DFT results

formula & space group & system & method & result & measured \\
\hline
Sn3SSe2 & P-3m1 & on the lattice of Pb3SSe2 & CHGNet 0.3.0 (machine-learned potential) & lowest optical phonon at the zone centre (negative if imaginary) -51.39 cm⁻¹ & - \\
Ti₃Pd₃Ga₂B & Amm2, #38 & - & PET-OMat-S (machine-learned potential) & lowest optical phonon at the zone centre (negative if imaginary) 77.99 cm⁻¹ & - \\
ScTaO₄ (scandium tantalate) & Pbcn, #60 & - & MACE-MPA-0 (machine-learned potential) & lowest optical phonon at the zone centre (negative if imaginary) 78.34 cm⁻¹ & - \\
Co₂CuAl & P6̄m2, #187 & - & EAM (force field) & lowest optical phonon at the zone centre (negative if imaginary) 79.47 cm⁻¹ & - \\
LuAlP₂ & P3m1, #156 & constrained to the ScAlP₂ lattice & PET-OMAD-S (machine-learned potential) & lowest optical phonon at the zone centre (negative if imaginary) 34.72 cm⁻¹ & - \\
ZrTiO₄ (zirconium titanate) & Pmma, #51 & -4.5% (001) biaxial strain & DFT-r2SCAN & lowest optical phonon at the zone centre (negative if imaginary) -134.1 cm⁻¹; mean electronic relative permittivity 4.941; long-wavelength refractive index (mean over directions) 2.223 & ZrTiO4 (Pbcn): refractive index = 2.2 (film, at 500 nm) \\
SiGe & P3m1, #156 & [0001] axis strained uniaxially by +2% & Tersoff (force field) & lowest optical phonon at the zone centre (negative if imaginary) 105.8 cm⁻¹ & - \\
hexagonal close-packed magnesium & - & - & SCAN & lowest optical phonon at the zone centre (negative if imaginary) 129.4 cm⁻¹ & - \\
CdCoF₄ & Cmmm, #65 & - & vdW-DF-cx & lowest optical phonon at the zone centre (negative if imaginary) -67.10 cm⁻¹ & - \\
V₂H (divanadium hydride) & C222, #21 & - & PET-MAD-S 1.6 (machine-learned potential) & lowest optical phonon at the zone centre (negative if imaginary) 191.5 cm⁻¹ & - \\
BAl₂Sb₂As & P3m1, #156 & - & SevenNet-l3i5 (machine-learned potential) & lowest optical phonon at the zone centre (negative if imaginary) 44.23 cm⁻¹ & - \\
InGaN₂ & R3̄m, #166 & pressure: 16 GPa & PBE+D4 & lowest optical phonon at the zone centre (negative if imaginary) 153.8 cm⁻¹ & - \\
In₂SeS & - & nanosheet, uniaxial strain of +4% in the sheet plane, transverse to the shortest primitive vector & DFT-r2SCAN & lowest optical phonon at the zone centre (negative if imaginary) 40.50 cm⁻¹ & - \\
RuMoGeSi₃ & P4mm, #99 & - & PET-OMat-S (machine-learned potential) & lowest optical phonon at the zone centre (negative if imaginary) 116.6 cm⁻¹ & - \\
TlCl (thallium chloride) & Fm3̄m, #225 & +2.25% [001] uniaxial strain, lateral dimensions fixed & DFT-PBE & lowest optical phonon at the zone centre (negative if imaginary) 42.81 cm⁻¹; mean electronic relative permittivity 3.957 & unstrained TlCl (Pm-3m): electronic permittivity = 5.1 (table mostly at 300 K) \\
TaNb₂C₃ & Immm, #71 & +2% (001) biaxial strain & DFT-r2SCAN & lowest optical phonon at the zone centre (negative if imaginary) 120.1 cm⁻¹ & - \\